First-principles data

GGA-PBEsol gives the (11-20) surface of CoNi2Si6 (P-3m1) (5.6 Å film) a surface formation energy of 1.7 J/m².
LDA gives a (110)-oriented Ge2MoSi2Ti surface (#22) (8.4 Å film) (remark: doubtful: it includes the strain energy of another functional's geometry) a surface formation energy of 2.2 J/m².
GGA-PBE predicts that the (001) face of hübnerite (MnO4W) (10.0 Å film) (remark: doubtful: it includes the strain energy of another functional's geometry) has a surface formation energy of 0.8 J/m².
r²SCAN gives a (001)-oriented Ni surface (5.3 Å film) a surface formation energy of 2.6 J/m². Experiment gives Ni (fcc, Fm-3m) a mean surface energy of 1.8 J/m².